Simulation summary

gaseous PtF3⁺, triplet, cation of: platinum trifluoride by ωB97X-D3(BJ) (remark: a ground state's spin is unsure) → shortest Pt-F distance (center to ligand) 1.784 Å, longest Pt-F distance (center to ligand) 1.820 Å, smallest F-Pt-F angle 97 degrees, largest F-Pt-F angle 166 degrees